Computed values

HISS gives Li on Zn's site next to a vacancy of In in InGaZnO4 [P2/m] (with its cations ordered, on the In site with 6 O neighbours at a mean 2.19 Å, net spin 3 μB at charge +1 and 2 μB at charge 0) (remark: the same atoms are lower as another defect; such values missed their lab check) a vertical emission energy for radiative electron capture at charge state +1 of 1.60 eV and an optical ionization energy (vertical) for hole detrapping from charge +1 of 2.44 eV.
r2SCAN+rVV10 gives zirconium-doped Pca2_1 HfO2 (50% of cation sites) with the dopants filling neighbouring cation planes perpendicular to the polar c axis successively (stress-free Hf16Zr16O64 supercell, uniform ferroelectric switching through the tetragonal phase) (remark: not checked against measurements) a ferroelectric switching barrier of 61.3 meV per formula unit, a reaction energy of polarization switching, E_final − E_initial, without dopant rearrangement of 0.0 meV per formula unit and a Ps = ΔP/2 along the c axis of 53.7 μC/cm².
HSE06 hybrid DFT gives a N_i center in 3C-SiC (3C polytype, charge 0, spin 1/2, about C2v symmetry, nucleus: Si with 4 C at 1.79 to 1.90 Å, 1.79 Å from the atom with the most spin, mean of 2 alike) a ∫(ρ↑ − ρ↓) dV over the atom's Voronoi cell of 0.010 electrons, a net s-electron spin within the atom's projector augmented-wave sphere of -0.004 electrons, a PAW-sphere p spin population of the atom of -0.011 electrons and a d-orbital spin population in the atom's PAW sphere of 0.014 electrons.
PBE0-D3(BJ)//ωB97X-D3(BJ) gives the gas-phase dissociative electron attachment e⁻ + Ni(NMe2)2 → Ni(NMe2)⁻ + NMe2 (remark: not checked against measurements; a ground state's spin is unsure) a 0 K thermochemical limit for the reaction of 2.01 eV.
r2SCAN meta-GGA gives Cl substituting for Al at the metastable form of the coincidence interface of IrAl(110) with O-terminated α-quartz SiO2(0001) (substituting for Al 0.2 Å from the interface plane, towards the SiO2, one solute atom per 1.27 nm², matched at 10:6 surface cells, rotated by 0°, SiO2 strained by 1.4% and -0.6%) (remark: not checked against measurements; an idealized interface, with no sites tried inside the SiO2; the partner has distorted; the clean interface may be only metastable; the host has moments that may be an artifact; the solute relaxes over 1 Å off that site) an E_seg relative to a substitutional site in bulk IrAl (negative if bound) of -3.20 eV.
RPBE//r2SCAN+rVV10 gives the reaction O-H* + SiMe2(NMe2)2 → O-SiMe2(NMe2)* + HNMe2 (first ligand exchange) on hydroxylated α-Al2O3(0001) with 15.3 bridging OH/nm² (slab model with a 1.37 nm² lateral cell) (remark: not checked against measurements) an energy of adsorption before reaction, with negative values for bound states of 0.59 eV, a ΔE_rxn from the separated reactants to the separated products of 0.14 eV, a reaction energy to the adsorbed product state, referenced to the separated reactants, before desorption of 0.31 eV and an energy required to desorb the gaseous product of -0.17 eV.
r2SCAN+rVV10 gives the Cl_S + V_S pair on opposite faces of a free-standing 2H-WS2 monolayer (remark: a lower bound, as the guest's own compounds aren't counted; not checked against measurements) an E^f(q = 0) at the W-rich limit, Cl chemical potential set by gaseous Cl2 of 1.42 eV and an E^f(q = 0) at the S-rich limit, Cl chemical potential set by gaseous Cl2 of 3.96 eV.
CCSD(T)//ωB97X-D3(BJ) gives the gas-phase ion-pair formation e⁻ + ZrCpCl2 → ZrCpCl⁺ + Cl⁻ + e⁻ (remark: not checked against measurements) a 0 K thermochemical limit for the reaction of 8.01 eV.
ωB97M-V//ωB97X-D3(BJ) gives the gas-phase abstraction MoCl5 + H → MoCl4 + HCl (remark: this method missed its lab check on activation energies) an enthalpy of activation at 298 K (triplet pathway, from separated reactants) of 2.2 kJ mol⁻¹.
HSE06 on r2SCAN+rVV10 geometries predicts that Lu-doped layered hexagonal Al0.83Sc0.17N (16.7% of cation sites, layers held flat) (zero pressure, one Al32Sc8Lu8N48 SQS) (remark: not checked against measurements) has a ΔEv relative to wurtzite (anion alignment) of 1.34 eV and a conduction band minimum relative to that of the wurtzite phase, anion-aligned of -0.41 eV.
r2SCAN+rVV10 with HSE06 band edges predicts that O on Te's site in trigonal Te [P3121] (remark: an unsure finite-size correction; unreliable, as a larger cell changes the relaxation energy greatly; this method missed its lab check on levels) has a Franck–Condon relaxation energy on electron trapping by the -1 charge state of 0.27 eV and a mean phonon energy of the q → q − 1 electron-capture transition with q = -1 of 9 meV.
ωB97X-D3(BJ) gives the transition state of the gas-phase reaction HfI4 + Si(CH3)(OSiH3)3 → Hf(CH3)I3 + SiI(OSiH3)3 (singlet path; second reactant: a molecular model of a methyl; surface modeled: a low-k organosilicate) (remark: another of the model's groups binds in the highest saddle, which may lie too low) a d(Hf–I) of the breaking bond of 3.05 Å, a MBO(Hf–I) for the breaking bond of 0.42, a d(Si–C) of the breaking bond of 2.44 Å, a MBO(Si–C) for the breaking bond of 0.38, a length of the developing hafnium–carbon bond of 2.30 Å and a Mayer bond order of the forming Hf-C bond of 0.80.
HSE06 on r2SCAN+rVV10 geometries predicts that Pbca Hf0.5Zr0.5O2 doped with 6.25% Al on the cation sublattice, with 1.56% charge-compensating plus 1.56% uncompensated vacancies on the O sublattice (zero pressure, one Hf15Zr15Al2O62 SQS) (remark: not checked against measurements) has a computed band-gap energy (counting any defect levels) of 2.33 eV.
DFT-LDA predicts that wurtzite-structure GaN with 33.3% of its cation sites occupied by Y ((0001) film, +2% epitaxial strain, one Ga32Y16N48 SQS supercell, single-domain state) (remark: the same calculation in r2SCAN+rVV10 missed its lab check) has a d33,f along the film normal of 11.37 pm/V.
PBE0-D4//rev-vdW-DF2 gives the sublimation Al2(C4H7O3)2(Me)4(s) → Al2(C4H7O3)2(Me)4(g) (C4H7O3 has SMILES COC(=O)C(C)[O-]) (molecular crystal, space group P21/c, 2 formula units per primitive cell, hypothetical packing copied from the Ga analogue) (remark: the same calculation in rev-vdW-DF2 missed its lab check on differences between like compounds) an electronic energy change on sublimation (no vibrational terms) of 130.1 kJ mol⁻¹, a solid-to-gas enthalpy change at 298 K of 123.2 kJ mol⁻¹ and a D4 dispersion correction to the static sublimation energy of 124.1 kJ mol⁻¹.
rev-vdW-DF2 gives SiHOC(CH3)(CHC(CH3)(O)) adsorbed on Ru(10-15) (remark: a bond is so stretched that an adsorbate may be little more than its pieces; some starts fell apart, so it may be short-lived) an internal O-Si bond length of the adsorbate of 1.75 Å.
r2SCAN meta-GGA gives planar-constrained hexagonal h-AlN with 12.5% of the cations replaced by Mg and 12.5% by Ti (zero pressure, one Al36Mg6Ti6N48 SQS) (remark: not checked against measurements) an a lattice parameter of 3.349 Å and a c-axis length of 4.184 Å.
GGA-PBEsol gives atomic N_ads on the (110) face of Mo [#229] (step-bound N with N–Mo bonds to 2 terrace and 1 step-base atoms, N–N spacing 8.1 Å along the step, steps running along [1-11] between 11.5 Å terraces on non-reconstructed vicinal (5 4 -1)) a height h above the ideal (unrelaxed) step edge of -1.12 Å, a lateral offset from the unrelaxed step edge toward the lower terrace of 3.06 Å and a nearest N–Mo separation of 1.94 Å.
B2GP-PLYP-D3(BJ)//ωB97X-D3(BJ) predicts that the gas-phase dissociative ionization e⁻ + Si(CH2Ph)(OMe)3 → Si(OMe)3⁺ + CH2Ph + 2 e⁻ (remark: not checked against measurements; spin-contaminated) has a 0 K thermochemical limit for the reaction of 9.71 eV.
r2SCAN meta-GGA predicts that an O atom (bonded to 3 Ga at 1.83 to 1.93 Å) in amorphous form of Ga2O3 (pristine, quenched model 4) (remark: such values missed their lab check; a learned potential made the glass) has an electric quadrupole coupling constant C_Q of the O-17 nucleus of 4.85 MHz and a quadrupolar asymmetry parameter ηQ of 0.31.
optB88-vdW//rev-vdW-DF2 gives CH3C on Rh(211) (slab area 1.07 × 10⁻¹⁴ cm² per cell) (remark: a forced packing, past saturation) an average formation energy per adsorbate at a coverage of 12.2 nm⁻², relative to gas-phase CH4 and H2 of 2.15 eV.
HSE06 on r2SCAN geometries predicts that a Ga atom (bonded to 5 O; 3.84 Å from the defect) at an O vacancy (charge +2; the missing O was bonded to 3 In and 1 Ga; nearest metals Ga at 1.9 Å, In at 2.3 Å, In at 2.5 Å, In at 2.5 Å and In at 3.4 Å) in amorphous In-Ga oxide (In:Ga = 3:1) (remark: such values missed their lab check; a learned potential made the glass; includes a lasting rearrangement of the glass) has a ⁷¹Ga quadrupolar coupling constant C_Q of 17.7 MHz.
rev-vdW-DF2 gives CH3CCH adsorbed on Si-terminated C54-TiSi2(111) a minimum adsorbate–surface C–Si distance of 1.87 Å, a minimum adsorbate–surface C–Ti distance of 2.42 Å, an internal C-H bond length of the adsorbate of 1.10 Å and a longest C-C bond length in the adsorbate of 1.51 Å.
r2SCAN+rVV10 gives B-doped layered hexagonal Al0.75Sc0.25N (4.17% of cation sites, layers held flat) (zero pressure, one Al34Sc12B2N48 SQS) an effective CN of Al of 4.4, an average first-shell bond length of Al of 1.953 Å, an effective CN of Sc of 4.8, an average first-shell bond length of Sc of 2.103 Å, an effective CN of B of 3.0 and an average first-shell bond length of B of 1.574 Å.
harmonic transition-state theory on rev-vdW-DF2 gives the reaction Al(CH3)3* + TaCl5* → Al(CH3)3Cl* + TaCl4* on Al-terminated Al3Ta(110) (remark: this method missed its lab check on barriers; further bonds break past the saddle) a log10 of the forward reaction rate per site in s⁻¹ at unit coverages and 200 °C of 6.1, a log10 of the forward reaction rate per site in s⁻¹ at unit coverages and 300 °C of 7.1 and a log10 of the forward reaction rate per site in s⁻¹ at unit coverages and 400 °C of 7.8.
rev-vdW-DF2 gives the reaction Al(EtCp)(CH3)* → Al(CH3)* + (EtCp)* on Al/Ni-terminated NiAl(110) a r(Al···C) of the scissile bond in the transition structure of 3.28 Å, an absolute value of the transition-state imaginary frequency, frozen slab of 55 cm⁻¹, a q_ads(TS), net Bader charge of 0.33 e and a ZPE correction to Ea,fwd of -0.02 eV.
r2SCAN-D4//ωB97X-D3(BJ) gives the gas-phase dissociative ionization e⁻ + Mo(NtBu)Cl2 → MoCl2⁺ + NtBu + 2 e⁻ (remark: not checked against measurements) a 0 K thermochemical limit for the reaction of 13.38 eV.
HSE06 hybrid DFT gives single Cu adatom on a freestanding 1T-SnS2 monolayer (remark: not checked against measurements) a zero-charge defect formation energy, bulk fcc copper reservoir of 0.79 eV.
transition-state theory on ωB97M-V//r2SCAN+rVV10 predicts that the reaction Hf(NEtMe)4 → HfC12H32N4(H)* (in which the surface's O-H bond parts, with what it took from the surface in brackets; Hf(NEtMe)4 = tetrakis(ethylmethylamido)hafnium) at a full inhibitor layer of acetylacetone (enol) (bound by Hacac + OH* → C5H7O2* + H2O; 3.3 per nm²) on amorphous HfO2 surface with an OH density of 6.7 nm⁻² (A = 1.19 nm², P = 10 Pa) (remark: not checked against measurements; a product has no bond to the surface, and might desorb; crowded by its periodic images; one patch of a glass that a learned potential made; the product can fall back, so it assumes a further step that takes 1 s; with estimated vibrations) has a log10 of the net rate per site in s⁻¹ at 150 °C, ignoring competing reactions of -23.9, a log10 of the net rate per site in s⁻¹ at 250 °C, ignoring competing reactions of -23.2 and a log10 of the net rate per site in s⁻¹ at 350 °C, ignoring competing reactions of -22.7.
r2SCAN meta-GGA gives an Y_Si center in β-Si3N4 (N↑ − N↓ equivalent to 2 μB at q = +1 and 1 μB at q = 0) (remark: it has rearranged away from the named sites; one charge would lose its carrier to a band) a configuration coordinate displacement ΔQ for the +1/0 transition of 1.15 amu^½ Å and a maximum atomic displacement between charge states +1 and 0 of 0.14 Å.
scalar-relativistic r2SCAN gives a pair of neutral K and Zn atoms in vacuum (spin-polarized (unrestricted), lowest state found) a net number of unpaired electrons at 1.8 Å of 1, a net number of unpaired electrons at 2 Å of 1, a net number of unpaired electrons at 2.2 Å of 1, a net number of unpaired electrons at 2.4 Å of 1, a net number of unpaired electrons at 2.6 Å of 1 and a net number of unpaired electrons at 2.8 Å of 1.
ωB97M-V/SMD//B3LYP-D4 predicts that the HF-promoted aqueous hydrolysis of the B–O bond in the borosilicate glass model cluster B(OH)2–OSi(OH)3 (3 additional explicit H₂O, etchant at 1 mol L⁻¹, associative reaction path) (remark: this method missed its lab check; the change with temperature is unreliable) has a maximum Gibbs energy rise from the reactants or any minimum to a later transition state at 80 °C of 67.3 kJ mol⁻¹ and a log10(k_Eyring/s⁻¹) per bond at 80 °C with 1 mol/L etchant of 2.9.